DFT results

Crystal & Space group & Case & Functional & Remark & Result \\
\hline
Y8Ge5Sn & I-4 & - & r2SCAN+D3(BJ) & - & DOS within ~0.4 eV of E_F 0.384 states/eV per atom \\
Mg3Ru3Ga2B & P-62m & neutral Mg-on-Ru antisite, 27-atom cell & r2SCAN+SOC & - & DOS within ~0.4 eV of E_F 0.351 states/eV per atom \\
trigonal V2WMoS8 & P3m1 & neutral molybdenum antisite on the vanadium site (site 1 of 2), supercell size: 36 atoms & r2SCAN+D3(BJ) & - & mean outward displacement of first-shell atoms from the defect site 0.033 Å; largest displacement magnitude among host-lattice atoms 0.037 Å \\
orthorhombic YAlC & Cmcm & (110) slab, film thickness 16.2 Å & vdW-DF-cx & - & E_vac − E_F 3.38 eV \\
triclinic La3In3Ga & P-1 & neutral lanthanum vacancy (8-fold site), supercell size: 28 atoms & r2SCAN+SOC & - & DOS within ~0.4 eV of E_F 0.766 states/eV per atom \\
CoAg2Cu & P3m1 & - & SOGGA & doubtful: it includes the strain energy of another functional's geometry & ΔH_f 0.21 eV per atom \\
triclinic InSb2Se & P-1 & (010) slab, film thickness 14.0 Å & hybrid DFT (HSE06) & - & calculated minimum direct band gap 1.361 eV \\
orthorhombic inverse perovskite Sr3SiO & - & tin replacing silicon, substitution level 1/8 & DFT-PBEsol & - & calculated energy of the lowest unoccupied state relative to the highest occupied state 0.186 eV \\